First-principles data

* InLa₂Si₂ (Pbam), r2SCAN-optimized geometry with lattice parameters c < a < b: DFT-PBEsol average carrier speed at the Fermi level 4.09 ×10⁵ m/s
* B2 CdAu, r2SCAN-relaxed structure: DFT (r2SCAN) (remark: the lattice has imaginary phonons at 295 K in one or more functionals) average carrier speed at the Fermi level 15.9 ×10⁵ m/s
* C11b PdTi₂, r2SCAN-relaxed structure: LAK average carrier speed at the Fermi level 4.86 ×10⁵ m/s
* Mo₃TlTe₃ (P6₃/m), r2SCAN-relaxed structure: LAK (remark: without dispersion, so weakly bound layers or chains may lie too far apart; its Fermi surface is small, so slight doping could change this greatly) average carrier speed at the Fermi level 7.30 ×10⁵ m/s
* cubic Laves phase Be₂Ta, r2SCAN-relaxed structure: LAK average carrier speed at the Fermi level 4.35 ×10⁵ m/s
* ZrMoSi (Pnma), r2SCAN structure, axes b < a < c: hybrid DFT (HSE06) average carrier speed at the Fermi level 4.81 ×10⁵ m/s
* Ni₃La₇ (P6₃mc), r2SCAN-relaxed structure: r2SCAN + SOC average carrier speed at the Fermi level 2.05 ×10⁵ m/s
* β′-RuTa, r2SCAN-relaxed structure: DFT (r2SCAN) (remark: the lattice has imaginary phonons at 295 K in one or more functionals) average carrier speed at the Fermi level 5.97 ×10⁵ m/s
* C15 Ni₂Hf, r2SCAN-relaxed structure: LAK average carrier speed at the Fermi level 3.00 ×10⁵ m/s
* CaAuBi (F-43m), r2SCAN structure: LAK (remark: without dispersion, so weakly bound layers or chains may lie too far apart) average carrier speed at the Fermi level 4.86 ×10⁵ m/s
* V3B4 (Immm), r2SCAN structure, axes a < b < c: DFT-PBEsol average carrier speed at the Fermi level 4.52 ×10⁵ m/s
* Cr₂Ta (Fd3̄m), r2SCAN-relaxed structure: DFT (r2SCAN) average carrier speed at the Fermi level 3.72 ×10⁵ m/s
* InCu₂La₂ (P4/mbm), r2SCAN-relaxed structure: LAK average carrier speed at the Fermi level 4.09 ×10⁵ m/s
* NiMoP₂ (P6₃/mmc), r2SCAN-relaxed structure: r2SCAN + SOC average carrier speed at the Fermi level 4.86 ×10⁵ m/s
* PbPdY (P6̄2m), r2SCAN-relaxed structure: DFT (r2SCAN) average carrier speed at the Fermi level 5.21 ×10⁵ m/s
* SnIrHf (P6̄2m), r2SCAN-relaxed structure: LAK average carrier speed at the Fermi level 6.64 ×10⁵ m/s
* ReHfSi (P6̄2m), r2SCAN-relaxed structure: r2SCAN + SOC average carrier speed at the Fermi level 3.77 ×10⁵ m/s
* Nb3Al2C (P4132), r2SCAN structure: DFT (r2SCAN) average carrier speed at the Fermi level 3.11 ×10⁵ m/s
* FeTaP (Pnma), DFT-r2SCAN optimised structure, b_0 < a_0 < c_0: DFT-PBEsol average carrier speed at the Fermi level 2.58 ×10⁵ m/s
* CuY₂Ge₆ (Amm2), DFT-r2SCAN optimised structure, b_0 < a_0 < c_0: DFT (r2SCAN) average carrier speed at the Fermi level 7.84 ×10⁵ m/s
* Pb₃Na (Pm3̄m), r2SCAN-relaxed structure: r2SCAN + SOC average carrier speed at the Fermi level 8.38 ×10⁵ m/s
* GaCaGe (P6₃/mmc), r2SCAN-relaxed structure: DFT-PBEsol average carrier speed at the Fermi level 4.48 ×10⁵ m/s
* Ni₂CaGe₂ (I4/mmm), r2SCAN-relaxed structure: LAK average carrier speed at the Fermi level 5.68 ×10⁵ m/s
* BaSb2 (P21/m), r2SCAN structure, axes b < a < c: DFT-PBEsol (remark: without dispersion, so weakly bound layers or chains may lie too far apart) average carrier speed at the Fermi level 4.07 ×10⁵ m/s